Computed values

At the HSE06 on r²SCAN geometries level, a Ga atom (bonded to 4 O; 3.26 Å from the defect) at an O vacancy holding one H (charge +1; as H on metal; the missing O was bonded to 1 Ga and 2 Zn; nearest metals Ga at 1.8 Å, Zn at 2.1 Å, Zn at 2.8 Å, In at 3.1 Å and Ga at 3.7 Å) in a-InGaZnO4 at a low density of 4.75 g/cm³ (remark: such values missed their lab check; a learned potential made the glass) shows a nuclear quadrupole coupling constant C_Q of ⁷¹Ga of 21.5 MHz. According to HSE06 on r²SCAN geometries, a Ga atom (bonded to 4 O at 1.82 to 1.91 Å) (the lower in coupling of 2 such) in non-crystalline Ga2O3 (defect-free, quenched sample 2) (remark: such values missed their lab check; a learned potential made the glass) has a nuclear quadrupole coupling constant C_Q of ⁷¹Ga of 12.9 MHz.